t-HfO2; LDA; formation energy from the elements: -4.0 eV/atom; vs observed: HfO2 (monoclinic, P21/c): formation enthalpy = -1144.7 kJ/mol (298 K)
O1-NiO2 (space group P-3m1); r2SCAN+rVV10; lowest zone-center optical phonon frequency (negative if imaginary): 533.5 1/cm
ordered GaSe0.5S0.5, two-dimensional crystal; MS2; computed minimum vertical band gap: 2.870 eV
CdHgTe2 (space group P-4m2); r2SCAN+D3(BJ); volume per atom: 35 A^3/atom